With r2SCAN, we obtain for Gd6MnO12 (gadolinium manganese oxide) (space group R-3, No. 148) a largest atomic moment of 6.79 μB, a magnetisation of 1.94 T, a size of the spin polarisation at Fermi level of 100 % and a lead of parallel spins over the best other order of 10.4 meV per magnetic atom.
Calculations on a (10-10)-oriented surface of Ba-Co-Al compound BaCo2Al9 (space group P6/mmm, No. 191) (ISPIN = 1) with r2SCAN yield a surface energy of 1.4 J/m².
Calculations on a (-143)-oriented surface of CdSn3O7 (cadmium tin oxide) (space group P-1, No. 2) with r2SCAN yield a surface energy of 1.2 J/m².
With r2SCANh, we obtain for Lu2Cr3O12 (lutetium chromium oxide) (space group Fddd, No. 70) a computed least direct gap of 3.09 eV, a density of 5.13 g/cm³ and an energy above competing phases of -17 meV/atom.